| Crystal | Symmetry | Case | Functional | Remark | Result |
|---|---|---|---|---|---|
| B4C | Cm, no. 8 | Ag_i defect | DD-RSH-CAM | a lower state may be missing; less sure for a partly filled d or f shell; this method missed its lab check | (+1/-1) CTL above the VBM 2.76 eV; (+1/-1) CTL below the CBM 1.26 eV |
| a 5-atom Fe cluster on Ag(111) | - | unreacted with the surface | r2SCAN+rVV10 | this method missed its lab check | heaped or upright form energy, taken relative to the flat-lying form -0.48 eV |
| oxygen vacancy (V_O) in the vicinity of the Al2SiO5/GaN(0001) interface | - | 2.4 Å into the amorphous Al2SiO5 from interface 1, the Ga face, (0001), of GaN against Al2SiO5, total charge 0, reaction: Si-Si + H2 → Si-H + H-Si | RPBE | one path at one site in one model; the reactants have a lower arrangement; not checked against measurements | formation energy of the initial state from the neutral site and gas-phase H2 1.55 eV |
| gaseous B(tBu)Cl2 | - | name: (tert-butyl)dichloroborane | binary-encounter-Bethe (BEB) theory on G0W0 levels//ωB97X-D3(BJ) | not checked against measurements | total ionisation cross section σ_ion for 12 eV electrons 0.169 Å²; total ionisation cross section σ_ion for 15 eV electrons 2.17 Å²; total ionisation cross section σ_ion for 20 eV electrons 6.91 Å²; total ionisation cross section σ_ion for 30 eV electrons 13.7 Å²; total ionisation cross section σ_ion for 50 eV electrons 19.1 Å²; total ionisation cross section σ_ion for 70 eV electrons 20.1 Å² |
| diamond(111), with one H on each top C atom, after adsorbing 1.1 O per nm² | - | reaction O(g) → O(surface), 0.88 nm² cell | rev-vdW-DF2//r2SCAN+rVV10 | r2SCAN+rVV10 missed its lab check on metals | coverage-averaged reaction energy, 0 → this coverage -4.70 eV |
| C-type La2O3 | - | Ag_La defect, Wyckoff 24d, CN = 6 (O), d_avg = 2.45 Å | HSE06 | a charge may not be stable | emission linewidth at 300 K for electron capture by the -1 charge state 0.72 eV |
| amorphous In-Zn-O with In:Zn = 1:3 | - | Zn atom (bonded to 4 O; 3.93 Å from the defect) at an O vacancy holding two H (charge +2; as one H on metal and a hydroxyl; the missing O was bonded to 1 In and 3 Zn; nearest metals In at 1.9 Å, Zn at 2.2 Å, Zn at 2.2 Å, Zn at 2.3 Å and In at 3.3 Å) | r²SCAN | not checked against measurements; a learned potential made the glass; without the cell's charged background, about 0.2 eV higher per unit of positive charge; with the core hole its sign may differ | initial-state contribution to the Zn 1s binding energy shift from the average over Zn atoms in the defect-free film 0.15 eV; initial-state Zn 1s core-level binding energy shift relative to the same atom in the defect-free structure -0.07 eV |
| N(CH3)3(ads) → CH3N(CH2)CH3(ads) + H(ads) on Al-terminated NiAl(100) | - | - | r2SCAN+rVV10//rev-vdW-DF2 | the same calculation in rev-vdW-DF2 missed its lab check | reaction barrier measured from the adsorbed reactant 1.12 eV; apparent activation barrier, referenced to the gas-phase reactant -0.16 eV |
| HfB2 | P6/mmm, no. 191 | N_i defect, in equilibrium with N2 at 1 bar, compound phases excluded | RPBE on rescaled r2SCAN geometries | not checked against measurements | base-10 logarithm of the solid solubility of nitrogen at 100 °C in atoms per matrix atom -58.3; base-10 logarithm of the solid solubility of nitrogen at 400 °C in atoms per matrix atom -34.2; base-10 logarithm of the solid solubility of nitrogen at 800 °C in atoms per matrix atom -23.0 |
| amorphous In-Ga-Zn oxide (In:Ga:Zn = 3:1:2) | - | In atom (with a share of the trapped electrons; neighbours O at 2.18, 2.24 and 2.33 Å; nearest metal Zn at 3.04 Å; 1.95 Å from the defect) at an O vacancy holding one H (charge -1; as H on metal; the missing O was bonded to 3 In; nearest metals In at 1.9 Å, In at 2.2 Å, In at 2.2 Å, Zn at 3.5 Å and Zn at 3.5 Å) | HSE06 on r2SCAN geometries | such values missed their lab check, which had only other elements; a learned potential made the glass; it may ionize in a larger cell; metals trap two of the electrons, and in HSE06 such forms are almost never as stable as charge +1; includes a lasting rearrangement of the glass | ¹¹⁵In quadrupolar coupling constant C_Q 188 MHz; electric-field-gradient (EFG) asymmetry η 0.53 |
| zinc-blende GeSi | F-43m, no. 216 | B_Si defect, ordered model, q = -1 | HSE06 (partly with r2SCAN force constants) + T-matrix | not checked against measurements; the real, disordered material conducts heat much less well | f_res,min from the phonon scattering phase shifts, sharp or broad resonance 4.8 THz |
| carbon-doped oxide (SiCOH) with one CH3 per Si (amorphous Si22C22O33H66 model) | - | one Kr atom, lowest-energy interstitial site of one cell, centre 2.14 Å from the nearest pristine host atom, shortest contact with the host Kr···H 2.91 Å | PBE0-D3(BJ) on r2SCAN+rVV10 geometries | not checked against measurements; the glass is a bond-switching model | solution energy E_sol (gas-phase reference, negative = bound) -0.20 eV |
| intermediate of the gas-phase silylation Ir(acac)(cod) + SiHCl3 → Ir(SiCl3)(cod) + Hacac | - | singlet, whose only reacting bonds are the old Ir-O and the new Ir-Si; Hacac: acetylacetone (enol), acac: acetylacetonate, cod: 1,5-cyclooctadiene | ωB97X-D3(BJ) | - | r_H–O (bond formed during the reaction) 2.46 Å; H-O MBO (bond formed on reaction) 0.00 |
| protonolysis reaction RuOF4(g) + CH3OH(g) → RuO(CH3O)F3(g) + HF(g) | - | - | ωB97M-V//ωB97X-D3(BJ) | this method missed its lab check on activation energies | activation enthalpy ΔH‡ at 298 K for the singlet pathway from isolated reactants -9.7 kJ/mol |
| reaction Al(CH3CH(CH2)CH3)I* → Al(CH3CH(CH2)CH3)* + I* on Al/Cu-terminated η2-CuAl(001) (axes b < c < a) | - | - | RPBE//rev-vdW-DF2 | - | reaction barrier measured from the adsorbed reactant 0.21 eV |
| amorphous In-Ga-O with In:Ga = 2:1 | - | O atom (of a hydroxyl; neighbours In at 2.15 Å (which has 5 O), In at 2.30 Å (7 O), In at 2.56 Å (7 O); H at 0.967 Å; 0.97 Å from the defect) at interstitial H (charge -1; as a hydroxyl; nearest metals In at 2.6 Å, In at 2.6 Å, Ga at 2.8 Å, Ga at 2.9 Å and In at 2.9 Å) | LAK ΔSCF on r2SCAN geometries | a learned potential made the glass; it may ionize in a larger cell; metals trap two of the electrons, and in HSE06 such forms are almost never as stable as charge +1; includes a lasting rearrangement of the glass; without the cell's charged background, about 0.2 eV higher per unit of positive charge | O 1s BE shift vs. mean O BE of the defect-free film 0.77 eV |
| second transition state in the aqueous oxidation of the Si-Si bond of SiH2F-SiH3 (a cluster model of silicon) by H2O2 with F⁻ | - | 3 further explicit waters, etchant at 1 mol/L, its parts already together, multistep oxidation; at this point: Si-O forms, Si-Si breaks, O-O breaks and 2 H transfers | ωB97M-V/SMD//B3LYP-D4 | - | Wiberg bond order between the central Si and the leaving Si 0.70; IAO partial charge of the central Si 1.08 e; intrinsic atomic orbital (IAO) charge of the departing silicon 0.27 e |
| amorphous InGaZnO4 with 6.9 OH per nm² | - | band of the bend of OH bonded to Ga (the lower in wavenumber of 2 such; one mode per cell) at the reacting site after the step O-H* + AlMe3 → O-AlMe2* + CH4, 1.2 nm² cell | rev-vdW-DF2 | such values missed their lab check in r2SCAN+rVV10; one small patch, and a learned potential made the glass; the product may have lower forms | vibrational frequency in the harmonic approximation 844 1/cm |
| thermal ALD of Ru on Ru(10-11) from Ru(EtCp)(dmpd), then N2H4 | - | doses: 10 Pa for 2 s then 100 Pa for 10 s, with 5 s purges, dmpd: 2,4-dimethylpentadienyl | a mean-field microkinetic model on r2SCAN+rVV10//rev-vdW-DF2 (worse than guessing on published processes) | this model missed its lab check; the model has no sink for the precursor's carbon, so any that stays limits growth; no growth of Ru, with solid C favoured; that may be false, as this functional puts deposition too far uphill | net Ru deposition per ALD cycle at 100 °C 0.00 atoms/nm²; net Ru deposition per ALD cycle at 200 °C 0.00 atoms/nm²; net Ru deposition per ALD cycle at 300 °C 0.00 atoms/nm² |
| ZrHfO4 | Pc, no. 7 | La_Hf–Al_Zr complex, polar orthorhombic phase, Hf and Zr in alternate (001) planes, charge -1, spin 1/2, about C1 symmetry, nucleus: O with 2 Hf at 2.04 to 2.14 Å and 1 Zr at 2.16 Å, 4.6 Å from the atom with the most spin | r2SCAN on HSE06 geometries | this charge is never the stable one; in a test radical the isotropic part was over 25% off the all-electron value | isotropic ¹⁷O HFCC -6.68 MHz; anisotropic ¹⁷O hyperfine coupling constant b (A∥ = a + 2b) -6.20 MHz |
| SiO2(101) (α-cristobalite, single SiOH: 4.9 nm⁻²) | - | C atom (in C4H12N2P; bonded to 3 H and N; one of 4 alike) of the adsorbed product of the step O-H* + P(NMe2)3 → O-P(NMe2)2* + HNMe2, at a coverage of 0.61/nm² | r2SCAN on r2SCAN+rVV10 geometries | the product may have lower forms | net Bader charge of the carbon atom in the ground state 0.37 e; net Bader charge of the core-ionized carbon atom, core-hole charge included -0.74 e; increase in the adsorbate's Bader electron population with the core hole (an overestimate of the charge transfer) 0.09; range (max − min) of C 1s shifts over like atoms in the initial-state approximation 0.25 eV |
| Co(CH2CHCH2)(CO)3* dissociation to Co(CO)3* and CH2CHCH2* on the Si-terminated CoSi2(111) surface at a precoverage of 8.1 H nm⁻² | - | A = 1.49 nm² | harmonic transition-state theory on rev-vdW-DF2 | this method missed its lab check on clean surfaces' barriers; the layer has a lower arrangement that the search missed; a lower path may have been missed; any barrier to entering the layer is left out; may be too fast, as any rise to the separated fragments isn't counted | log10(reaction probability per collision from the gas) at 300 °C, site blocking by the layer ignored -0.1 |
| chlorine interstitial near the heterointerface of an amorphous HfO2 film on amorphous InGaZn4O7 | - | 3.2 Å into the amorphous InGaZn4O7 from interface 2, bonded to 3 Hf + 1 In + 1 Zn at charge +3, bonded to 2 Zn at charge -1 | HSE06 | one site in one model; includes a wider rearrangement of the stack; involves a charge at which the stack's own anions bond to each other; not converged with the cell's size; its depth differs with its charge; this method missed its lab check | disproportionation energy U_eff for 2 D^q → D^(q+1) + D^(q−1), q = +2 0.33 eV; disproportionation energy U_eff for 2 D^q → D^(q+1) + D^(q−1), q = +1 0.70 eV |
| GaN | - | In_Ga–Ge_Ga complex, charge +1, atom: N with 1 Ge at 1.86 Å, 2 Ga at 1.97 to 1.98 Å and 1 In at 2.14 Å, 1.9 Å from the defect | PBEsol ΔSCF on r2SCAN geometries | such values missed their lab check | N 1s core-level binding energy shift from the defect-free crystal 0.74 eV |